Computed values

Formula  Space group  Case  Functional  Remark  Result
TiMnO3-II  -  -2.4% biaxial strain in the (0001) plane  optB86b-vdW+U  -  theoretical smallest valence-to-conduction band gap at the same k-point 2.326 eV
Ir2HgGa  Pm-3m  -  GGA-PBEsol  doubtful: two programs disagree under PBEsol  E − E(Fm-3m ordering) -84.14 meV/atom
Ir3Co  I4/mmm, tetragonal  +2% uniaxial strain along [001]  r²SCAN  doubtful  volume per atom 13.6 A^3/atom
InGa3Al2N6  C222, orthorhombic  -2% biaxial strain in the (001) plane  GGA-PBEsol  -  static relative permittivity 10.1
W3S2Te4  P3m1  at 4.5 GPa  MS-B86bl  -  theoretical energy gap 0.00 eV
CuP2MoSe6  C2  -  HSE06  -  maximum site-projected spin moment 2.421 μ_B
NbW4Mo5  P4/mmm, tetragonal  -  r²SCAN+rVV10  doubtful  DOS within ~0.2 eV of E_F 0.579 states/eV per atom
Cs2KVBr6  Fm-3m, cubic  spins ferromagnetic  LDA  doubtful: the average over energy may be far from the value at the Fermi level itself, and can even change the other way  DOS within ~0.4 eV of E_F 0.412 states/eV per atom